* monoclinic HfN6NbTi4 (Pm), neutral boron interstitial defect (B_{i}), 24-atom supercell: r2SCAN density of states within about 0.4 eV of the Fermi level 0.387 states/eV per atom
* trigonal Al3Ge2NiSr3 (P31m), neutral vacant aluminum site (Va_{Al}), 27-atom supercell: mBEEF density of states within about 0.4 eV of the Fermi level 0.435 states/eV per atom
* hexagonal IrTa3Zr2 (P6_3/mmc), neutral tantalum-on-iridium antisite (Ta_{Ir}), 36-atom supercell: HSE06 (remark: doubtful: the average over energy may be far from the value at the Fermi level itself, and can even change the other way) density of states within about 0.4 eV of the Fermi level 0.490 states/eV per atom
* tetragonal Ga2La5Sn (I4/mcm), neutral gallium-on-lanthanum antisite (Ga_{La}) (14-fold site), 32-atom supercell: MS0 density of states within about 0.4 eV of the Fermi level 0.992 states/eV per atom
* rhombohedral C3NTi2V2 (R-3m), iron-on-vanadium substitution (Fe_{V}), site fraction 1/8: HSE06 density of states within about 0.4 eV of the Fermi level 0.216 states/eV per atom
* 2H-S2Ta, germanium-on-sulfur substitution (Ge_{S}), site fraction 1/16: HISS+SOC density of states within about 0.4 eV of the Fermi level 0.382 states/eV per atom
* Ti4Zn (I4/mmm): r2SCAN density of states within about 0.4 eV of the Fermi level 1.151 states/eV per atom
* rhombohedral In4Pt3 (R-3m), neutral indium-on-platinum antisite (In_{Pt}) (next to 6 In and 2 Pt), 28-atom supercell: PBEsol density of states within about 0.4 eV of the Fermi level 0.409 states/eV per atom
* tetragonal Al3GaNi4Y8 (I4/mmm): r2SCAN density of states within about 0.4 eV of the Fermi level 0.590 states/eV per atom, energy of mixing from Y2NiGa and Y2NiAl in the P4/mmm structure 2.062 meV/atom
* Mg4Au2Sn (R-3m), neutral Mg-on-Au antisite, 28-atom cell: HSE06 density of states within about 0.4 eV of the Fermi level 0.278 states/eV per atom
* tetragonal Ca2NPdRh (P4/mmm): r2SCAN+SOC density of states within about 0.4 eV of the Fermi level 0.414 states/eV per atom
* orthorhombic As3B4In4P2Sb3 (Fmm2): r2SCAN density of states within about 0.4 eV of the Fermi level 0.068 states/eV per atom, energy of mixing from In2B2PSb3 and In2B2PAs3 in the P-4m2 structure -4.474 meV/atom
* trigonal Hf2S4Se2Ta (P3m1), neutral vacant sulfur site (Va_{S}) (site 2 of 4), 36-atom supercell: HSE06 (remark: doubtful: the average over energy may be far from the value at the Fermi level itself, and can even change the other way) density of states within about 0.4 eV of the Fermi level 0.120 states/eV per atom
* monoclinic Bi3S3Se (P2_1/m), phosphorus-on-selenium substitution (P_{Se}), site fraction 1/4: HSE06 density of states within about 0.4 eV of the Fermi level 0.218 states/eV per atom
* V5MoSi2 (P-4m2), Ti substituting for V (site 1 of 2), 1 in 20: PBEsol density of states within about 0.4 eV of the Fermi level 1.089 states/eV per atom
* orthorhombic Al3Cu3Ti2 (Pmmm), neutral titanium-on-aluminum antisite (Ti_{Al}) (site 1 of 3), 32-atom supercell: HSEsol (remark: doubtful: the average over energy may be far from the value at the Fermi level itself, and can even change the other way) density of states within about 0.4 eV of the Fermi level 0.540 states/eV per atom